N bound to the Al vacancy in titanium trialuminide (I4/mmm) (the lowest of the inequivalent Al sites, N next to 3 Al and 2 Ti, including the vacancy's formation, N taken from N2 gas, removed Al referred to the pure element) was studied in RPBE on rescaled r2SCAN geometries (remark: not checked against measurements), where its solution energy (without zero-point energy) equals 0.95 eV and its solution energy (with zero-point energy from r2SCAN) equals 0.97 eV.
Within rev-vdW-DF2 on r2SCAN+rVV10 geometries, one Cl2 molecule in amorphous phosphosilicate with a 1:8 phosphorus-to-silicon atom ratio (represented by Si₃₂P₄O₇₄) (at one cell's lowest site, centred 2.67 Å from the nearest atom of the undisturbed glass, closest contact Cl to O 2.84 Å) (remark: not checked against measurements; the glass is a bond-switching model) is found to have a solution energy (from the free gas, negative if bound) of 0.09 eV.
He in an interstitial position in titanium disilicide (Fddd) (most stable site, He taken from He gas) was studied in PBEsol on rescaled r2SCAN geometries (remark: not checked against measurements), where its solution energy (without zero-point energy) equals 3.81 eV and its solution energy (with zero-point energy from r2SCAN) equals 3.92 eV.
Within HSE06 on r2SCAN geometries, an extra lanthanum atom in CH₂-bridged organosilicate glass (SiCOH) with a CH₂ bridge fraction of 0.25 (charge +3, Fermi level at mid-gap, mean over cells' lowest sites) (remark: not checked against measurements; the glass is a bond-switching model) is found to have a solution energy (against a free La atom) of -2.35 eV.
Cu on W's site in W2N (I41/amd) was studied in RPBE on r2SCAN geometries (remark: not checked against measurements; the host's order may not be its lowest), where its solution energy (against bulk Cu and bulk W) equals 0.27 eV.
O in an interstitial position in Ti₂AlC (P6₃/mmc) (most stable site, O next to 3 Al and 2 Ti, O taken from O2 gas) was studied in r²SCAN (remark: not checked against measurements), where its solution energy (without zero-point energy) equals -4.04 eV and its solution energy (with zero-point energy) equals -4.02 eV.
an extra Co atom in hydrogenated amorphous silicon nitride (SiN:H) with 20% H (charge -1, Fermi level at mid-gap, mean over cells' lowest sites) was studied in PBEsol on r2SCAN geometries (remark: not checked against measurements; the glass is a bond-switching model; this method may prefer other sites), where its solution energy (against bulk Co) equals 1.53 eV and its solution energy (against a free Co atom) equals -4.29 eV.
Within r2SCAN on r2SCAN+rVV10 geometries, one H2O molecule in amorphous Zr2Al2O7 (at one cell's lowest site, centred 1.93 Å from the nearest atom of the undisturbed glass, closest contact H to O 1.76 Å) (remark: not checked against measurements; a learned potential made the glass; for the intact gas, which may also react with the glass) is found to have a solution energy (from the free gas, negative if bound) of 0.27 eV.